formula; symmetry; functional; bulk modulus [GPa]; experimental value
NbRhGa2; #123; DFT (r2SCAN); 182; -
Ti5GaSi2; #140; DFT (r2SCAN); 130; -
La8PtCu2; #12; DFT (r2SCAN); 42; -
Zr3Ni2AuAl3; #189; DFT (r2SCAN); 144; -
Sc7Cu2Te2; #44; DFT (r2SCAN); 74; -
LaMgON; #29; DFT (r2SCAN); 99; -
Sr2Sn(OH)8; #14; r2SCAN+rVV10; 58; -
NbMoSi; P-62m; DFT (r2SCAN); 230; -
BaMoO3; #123; r2SCAN+U; 176; -
LaCoGa5; #123; DFT (r2SCAN); 85; -
Rh2Ir2Cu; P-3m1; DFT (r2SCAN); 280; -
ThPt2B2C; I4/mmm; DFT (r2SCAN); 230; -
Zr2TiN; #71; DFT (r2SCAN); 148; -
LaTiGe3; P63/mmc; DFT (r2SCAN); 97; -
Ag2HgO2; P43212; DFT (r2SCAN); 54; -
WCrRhIr; #47; DFT (r2SCAN); 284; -
FeNiAl2; #123; DFT (r2SCAN); 140; -
Ba2PtAuIn4; #38; DFT (r2SCAN); 47; -
RhPt2; Immm; DFT (r2SCAN); 246; -
lanthanum niobate; #13; DFT (r2SCAN); 144; LaNbO4 (C2/c): bulk modulus 111 GPa
TaV2Si6; #21; DFT (r2SCAN); 189; -
indium monofluoride; #57; r2SCAN+rVV10; 21; -
Y5NbRu6; #71; DFT (r2SCAN); 134; -
La5Zn4Sn; #123; DFT (r2SCAN); 50; -